Simulation summary

Within r2SCAN+rVV10, BaAgSb (space group I41md) is found to have an electrons per atom (filled shells, Ba 5p) of 6.0, a band centre from the valence band top (filled shells, Ba 5p) of -13.72 eV, an electrons per atom (filled shells, Ag 4d) of 9.9, a band centre from the valence band top (filled shells, Ag 4d) of -4.87 eV, an electrons per atom (filled shells, Sb 5s) of 1.7 and a band centre from the valence band top (filled shells, Sb 5s) of -9.03 eV.

C17H9ClO3 (space group P-1) was studied in r2SCAN+rVV10, where its electrons per atom (filled shells, Cl 3p) equals 5.0 and its band centre from the valence band top (filled shells, Cl 3p) equals -3.13 eV.

ZrBeHg (space group Cmcm) was studied in r2SCAN, where its electrons per atom (filled shells, Zr 4d) equals 3.1, its band centre from the Fermi level (filled shells, Zr 4d) equals -1.72 eV, its electrons per atom (filled shells, Hg 5d) equals 9.9 and its band centre from the Fermi level (filled shells, Hg 5d) equals -8.07 eV.

Cu2HfAl (space group P63/mmc) was studied in r2SCAN, where its electrons per atom (filled shells, Cu 3d) equals 9.6, its band centre from the Fermi level (filled shells, Cu 3d) equals -3.89 eV, its electrons per atom (filled shells, Hf 5d) equals 3.3, its band centre from the Fermi level (filled shells, Hf 5d) equals -2.62 eV, its electrons per atom (filled shells, Al 3p) equals 2.7 and its band centre from the Fermi level (filled shells, Al 3p) equals -3.23 eV.